Simulation summary

| Formula | Symmetry | Case | Functional | Remark | Result |
|---|---|---|---|---|---|
| monoclinic Cu₂ZnSiS₃Te | Cc, #9 | - | PBEsol | - | lattice parameter a 10.78 Å; unit-cell edge length b 7.684 Å; lattice constant c 7.577 Å; density 4.704 g/cm³; average nearest-neighbor distance 2.265 Å; lattice angle β of the conventional cell 90.01 degrees |
| Ru2O5 | C2/c | N substituting for O (site 3 of 3), 1 in 20 | PBEsol | - | substitution energy 2.76 eV |
| (1 0 0) double perovskite Cs₂AgAuCl₆ surface | I4/mmm, #139 | 7.2-Å-thick slab | r2SCAN | - | computed E_g (direct) 1.532 eV |
| (0 1 0) orthorhombic NbMo₄ surface | Fmmm, #69 | 9.0-Å-thick slab | r2SCAN+SOC | - | E_vac − E_F 4.53 eV |
| Pd2AgSn | P4/mmm | Au substituting for Pd, 1 in 16 | PBEsol | - | substitution energy 0.68 eV |
| orthorhombic ZrGa₂ | Cmmm, #65 | - | PBEsol | - | density of states N(E) averaged over approximately E_F ± 0.2 eV 0.338 states/eV per atom |
| triclinic H₈CdC₄N₆S₄ | P1̄, #2 | neutral carbon vacancy (2-fold site), 46 atoms per supercell, pure elements as reference | PET-OMat-S+D3(BJ) (machine-learned potential) | - | defect formation energy 1.78 eV |
| Ta2NbAl9 | I4/mmm | neutral Al-on-Nb antisite, 48-atom cell, from the pure elements | HSE06 | doubtful: it includes the strain energy of another functional's geometry | defect formation energy 3.86 eV |
| rhombohedral BaFe₂P₂O₈ | R3̄, #148 | substitutional tin on the phosphorus site, x_Sn = 12.5% | r2SCAN | - | total spin magnetic moment of the cell 33 μB; maximum local spin moment 3.649 μB |
| Ba2SrS3 | P-3m1 | (10-10) surface, 15.2 Å film | LDA | doubtful: it includes the strain energy of another functional's geometry | surface formation energy 1.00 J m⁻² |
| tetragonal BaMgGaSn₂ | I4̄m2, #119 | - | PBEsol | - | density of states N(E) averaged over approximately E_F ± 0.2 eV 0.436 states/eV per atom |
| monoclinic Cd₃ZnSn₂O₈ | Pm, #6 | neutral tin vacancy (site 2 of 2), 28-atom host supercell | HSE06 | doubtful: the k-points may have missed a band edge, or a crossing of bands | computed energy separation between the highest filled and lowest empty states 0.000 eV |
| tetragonal Ag₈Ga | I4/mmm, #139 | - | HSE06 | - | computed VBM–CBM gap 0.00 eV |
| Rb₄BeP₂ | - | (112̄0)-cut slab, thickness ≈ 9 Å, indices referred to the ordered cell | vdW-DF3-opt1 | - | ionization energy 2.72 eV |
| rhombohedral Mg₃CdPdPtCu₆ | R3m, #160 | - | BEEF-vdW | doubtful: it includes the strain energy of another functional's geometry | formation energy from the elements -0.25 eV per atom |
| ScAlNb2O8 | Cm | neutral Nb vacancy (5-fold site), 36-atom cell | r2SCAN | - | computed widest band gap in the vicinity of the Fermi level 1.996 eV; computed energy separation between the highest filled and lowest empty states 0.935 eV |
| Co₂Pd₂Ni₅ | - | (100)-cut slab, thickness ≈ 10 Å, indices referred to the ordered cell | WC | - | E_vac − E_F 4.10 eV |
| SiSn | P-3m1 | - | SevenNet-l3i5 (machine-learned potential) | - | formation energy from the elements 0.17 eV per atom |
| tetragonal RuCu₃Zn₄ | P4/mmm, #123 | neutral ruthenium vacancy, 32-atom host supercell | r2SCAN | - | average nearest-neighbor outward relaxation at the defect site -0.039 Å; largest host-atom relaxation distance 0.068 Å |
| tetragonal NiCu₈ | I4/mmm, #139 | - | MEAM (force field) | - | G_VRH 55.59 GPa; Hill Young's modulus E_H 148.1 GPa; elastic modulus C11 244.4 GPa; elastic modulus C12 69.97 GPa; elastic modulus C13 127.9 GPa; elastic modulus C33 185.1 GPa |
| cubic lutetium(III) fluoride | Pm3̄m, #221 | neutral fluorine vacancy, 32-atom host supercell | N12 | doubtful: the result may have an error that comes from the set-up or the analysis | maximum local spin moment 0.036 μB |
| AuGaTe2 | I-42d | - | LDA | - | formation energy from the elements -0.06 eV per atom |
| Li2Mn2TiSe6 | P-31m | - | PBEsol | - | volume per atom 18.5 A^3/atom |
| Mg2AgGa8 | Cmmm | Sn substituting for Ga (site 3 of 3), 1 in 24 | PBEsol | - | density of states N(E) averaged over approximately E_F ± 0.4 eV 0.361 states/eV per atom |